First-principles data

Q: What does r2SCAN+rVV10 give for the band of the symmetric C-H stretch of CH3 bonded to N (mixed with the C-H stretch of CH2 bonded to C and N; one mode per cell) at the reacting site after the step N-H* + Hf(NEtMe)4 → N-Hf(NEtMe)3* + HNEtMe on β-Si₃N₄(0001) (NH₂: 6.0 nm⁻², NH: 6.0 nm⁻²) (1.5 nm² cell) (remark: not checked against measurements; the product may have lower forms)?
A: The out-of-plane IR intensity per cell is 97 km/mol.

Q: What does PBEsol ΔSCF on r2SCAN+rVV10 geometries give for a C atom (in CHF2; bonded to H and 2 F, and to N of the surface) of reacted CF2 (turned into CHF2 (with H from the slab, on N)) on AlN(0001) surface with 3/4 of the topmost Al atoms terminated by NH₂ and the remaining 1/4 by NH₃ (coverage 1.00 per nm²) (remark: its lab check passed, but had no case like this; the slab has an unscreened polarization field; the slab's own field lowers the top's lines by roughly 0.55 eV against the substrate's; other products may be lower)?
A: The E_B(C 1s) (adsorbate-free surface E_vac = 0, calibrated to one experimental line) is 293.56 eV.

Q: What does r2SCAN give for a Se substitutional on Ge in zincblende GeSi in F4̄3m?
A: The N_unpaired (q = +2) is 0.0, the N_unpaired (q = +1) is 1, the N_unpaired (q = 0) is 0.0 and the μ_Se in the PAW sphere at defect charge state q = +1 is 0.06 μB.

Q: What does r2SCAN-D4//ωB97X-D3(BJ) give for gaseous Cu(CO) (name: carbonylcopper) (remark: not checked against measurements; a ground state's spin is unsure)?
A: The AEA (anion consists of loosely bound fragments) is 0.43 eV and the VDE of the anion (dissociated into weakly bound fragments) is 1.35 eV.